Calculated properties

[DFT (r2SCAN)] Nb4CoRh3 [Fmm2] (remark: doubtful: the cell and its end members may not have kept one structure): excess enthalpy over a mechanical mixture of Pmma NbRh and Pmma NbCo = 25.41 meV/atom